Simulation summary

crystal; symmetry; case; functional; remark; result
La₂TiIr₄Ge₃; P4̄m2, tetragonal; -; r²SCAN+D3(BJ); -; density of states within about 0.4 eV of the Fermi energy 0.630 states/eV per atom
Mg₃Y₃ZnSi₂; P6̄2m, hexagonal; -; TM; doubtful: it includes the strain energy of another functional's geometry; heat of formation -0.6 eV atom⁻¹
FeCoAs; P6̄2m, hexagonal; Mn_Fe defect, 1/9 substitution; r2SCAN; doubtful; energy of substitution -0.8 eV
Ba₂VN₃; Cmce, orthorhombic; As_N defect (site 2 of 3), 1/12 substitution; r2SCAN; -; "unit-cell parameter a 5.929 Å; b-axis lattice constant 11.89 Å; c 13.40 Å; mean separation between the doped site and its nearest neighbour (NN) 2.350 Å; change in average atomic volume 6.712 %"
La₃ScAs₄Te₄; Pm, monoclinic; -; MACE-MPA-0 (machine-learned potential); -; heat of formation -1.2 eV atom⁻¹
TaRu; Cmmm, orthorhombic; (0 1 0) surface plane, 10.1 Å thick layer; PET-OMat-S (machine-learned potential); -; surface energy γ 2.7 J/m2
Fr₂NaRhF₆; Fm3̄m, cubic; -; DD-r²SCANH; -; "calculated largest Eg near the Fermi energy 7.314 eV; calculated energy gap between occupied and unoccupied states 7.314 eV"
Mn₅Te₆; R3̄, rhombohedral; -; PBEsol; -; "spin polarization near EF -27.37 %; VRH shear modulus G 32.14 GPa; polycrystalline Young's modulus (Hill) 76.16 GPa; stiffness matrix element C11 76.34 GPa; stiffness matrix element C12 22.30 GPa; stiffness matrix element C13 22.40 GPa"
TeO3; C2/m; sheet, 3 layers; HSE06+D3; -; cleaving energy 0.2 J/m2
ordered CoGa₀.₇₅Al₀.₂₅; P4/mmm, tetragonal; (1 1 0) surface plane, 10.0 Å thick layer; HSE06; -; calculated Eg 0.0 eV
SrIn2Bi; Pmmn; -; LDA; -; calculated Eg 0.0 eV
CsBC₂F₈; P2₁/m, monoclinic; (0 1 0) surface plane, 3.8 Å thick layer; PBEsol; -; CBM depth below vacuum 1.3 eV